Computed values

With PBEsol, we obtain for YNiCuSi2 (I-4m2) a density of states within about 0.2 eV of the Fermi level of 0.384 states/eV per atom.
Calculations on a (100)-oriented Ag4Cu surface (P4/nmm) (thickness t = 4.3 Å) with HSE12 yield a density of states within about 0.2 eV of the Fermi level of 0.242 states/eV per atom.
Calculations on a (001)-oriented Ta2Ru surface (I4/mmm) (thickness t = 19.3 Å) with PBEsol yield a density of states within about 0.2 eV of the Fermi level of 1.083 states/eV per atom.
With LDA, we obtain for a (001)-oriented film of TaMo (≈11-Å-thick layer, film plane {110} in the underlying cubic frame, outermost Ta exchanged for W) a density of states within about 0.2 eV of the Fermi level of 0.647 states/eV per atom.
With mBEEF, we obtain for ordered TaW0.5Mo0.5P2 (P-6m2) a density of states within about 0.2 eV of the Fermi level of 0.447 states/eV per atom.
Calculations on the (110) surface of La5AgIn4 (P4/mmm) (10.4 Å film) with HSE06 yield a density of states within about 0.2 eV of the Fermi level of 0.654 states/eV per atom.
With r2SCAN, we obtain for a (110)-oriented film of OsAl (around 11 angstroms thick, outermost osmium swapped out for iridium) a density of states within about 0.2 eV of the Fermi level of 0.607 states/eV per atom.
Calculations on a (110)-oriented RuPdGa2 surface (Fm-3m) (thickness t = 8.5 Å) with HSEsol yield a density of states within about 0.2 eV of the Fermi level of 0.330 states/eV per atom.
With BEEF-vdW, we obtain for a (001)-oriented Pd2Au2AgCu2 surface (C2/m) (thickness t = 17.7 Å) a density of states within about 0.2 eV of the Fermi level of 0.307 states/eV per atom.
With PBEsol, we obtain for the (001) surface of NbIr2 (I41/amd) (12.0 Å film) a density of states within about 0.2 eV of the Fermi level of 0.731 states/eV per atom.
With TM, we obtain for a (001)-oriented Sc2FeAl4Ge2 surface (I4/mmm) (thickness t = 9.4 Å) (remark: doubtful) a density of states within about 0.2 eV of the Fermi level of 0.325 states/eV per atom.
With PBEsol, we obtain for a (010)-oriented SrLaGa2 surface (P2_1/m) (thickness t = 8.7 Å) a density of states within about 0.2 eV of the Fermi level of 1.183 states/eV per atom.
With MS0, we obtain for the (11-20) surface of Mg4Ir2GeSi (P-6m2) (10.5 Å film) a density of states within about 0.2 eV of the Fermi level of 0.436 states/eV per atom.
With r²SCAN+rVV10, we obtain for a (010)-oriented Ni3AgSn2Bi surface (Cm) (thickness t = 6.3 Å) a density of states within about 0.2 eV of the Fermi level of 0.653 states/eV per atom.
With optB86b-vdW, we obtain for the (101) surface of Ti4FeZn (P4/mmm) (11.3 Å film) a density of states within about 0.2 eV of the Fermi level of 0.906 states/eV per atom.
With rVV10, we obtain for RhAuCu2 (P4/mmm) a density of states within about 0.2 eV of the Fermi level of 1.027 states/eV per atom and a mean Fermi velocity of 2.956 10⁵ m/s.
With r²SCAN+SOC, we obtain for Pd5Au4Bi (P4/mmm) a density of states within about 0.2 eV of the Fermi level of 0.419 states/eV per atom.
Calculations on Au2In (I4/mcm) with LDA yield a density of states within about 0.2 eV of the Fermi level of 0.283 states/eV per atom.
With PBEsol, we obtain for a (11-20)-oriented Mn4AlC2As surface (P-6m2) (thickness t = 4.4 Å) a density of states within about 0.2 eV of the Fermi level of 0.672 states/eV per atom, a spin polarisation near the Fermi level of -26.27 % and a largest spin moment on one atom of 2.335 μB.
With r2SCAN, we obtain for a (100)-oriented SrNiGa3 surface (I4mm) (thickness t = 6.4 Å) a density of states within about 0.2 eV of the Fermi level of 0.627 states/eV per atom.
With HSE12, we obtain for a (100)-oriented Cr8N surface (P4_2/mnm) (thickness t = 12.4 Å) a density of states within about 0.2 eV of the Fermi level of 0.443 states/eV per atom.
With r2SCAN, we obtain for a (11-20)-oriented Y3PS2 surface (P-3m1) (thickness t = 7.8 Å) a density of states within about 0.2 eV of the Fermi level of 0.506 states/eV per atom.
With HSE06, we obtain for a (11-20)-oriented TiMoC surface (R3m) (thickness t = 9.1 Å) (remark: doubtful: the cells may differ in a second way, such as a distortion that only some of them made, so their differences needn't come from the stated change) a density of states within about 0.2 eV of the Fermi level of 0.448 states/eV per atom.
Calculations on a (010)-oriented MgSc6Cu5 surface (Cmmm) (thickness t = 13.8 Å) with PBEsol yield a density of states within about 0.2 eV of the Fermi level of 0.806 states/eV per atom.